First-principles data

GaN(0001) with co-adsorbed H on surrounding sites, reaction InCH3(g) + NH2* → NH(InH(CH3))* (insertion in a surface bond) at a surface Ga atom, H on 3 of every 4 surface atoms, including a neighbouring Ga, 1.05 nm² slab cell by r2SCAN+rVV10 (remark: the surface rearranged as it relaxed) => d(In–N) at the TS (bond formed) 2.15 angstrom, d(In–H) at the TS (bond formed) 1.90 angstrom, d(N–H) at the TS (bond cleaved) 1.60 angstrom, lower bound on the imaginary vibrational wavenumber of the transition state 1357 1/cm